DFT results

crystal & symmetry & functional & net magnetization [Bohr magnetons per atom] \\
\hline
K$_2$LuIrO$_6$ & Fm$\bar{3}$m & DFT (r2SCAN) & 0.0 \\
AgBi2F12 & P-1 & r2SCAN+rVV10 & 0.0 \\
MgMnNi2C & #123 & DFT (r2SCAN) & 0.0 \\
TiCoIrSi & F-43m & DFT (r2SCAN) & 0.5 \\
Na$_3$NpV$_2$S$_6$ & C2/m & DFT (r2SCAN) & 0.7 \\
GdHBrCl & P$\bar{6}$m2 & r2SCAN+rVV10 & 0.0 \\
Na2Mn(SO4)2·2H2O & P21/c & r2SCAN+U & 0.0 \\
FeCoSi & P63/mmc & DFT (r2SCAN) & 1.1 \\
CuMnI$_4$ & I$\bar{4}$ & r2SCAN+U+rVV10 & 0.7 \\
Sc$_5$Au$_4$Sn & P4/mmm & DFT (r2SCAN) & 0.0 \\
La$_6$CoBi$_2$ & Amm2 & r2SCAN+rVV10 & 0.1 \\
Ag3PtCl2F6 & C2/m & DFT (r2SCAN) & 0.0 \\
CdCoSnO4 & #74 & r2SCAN+U & 0.0 \\
V$_2$RuRh & Amm2 & DFT (r2SCAN) & 0.0 \\
Fe$_6$Co$_5$Ir & Immm & DFT (r2SCAN) & 2.4 \\
Cs$_3$Mn$_2$Br$_2$Cl$_5$ & I4/mmm & r2SCAN+U+rVV10 & 0.0 \\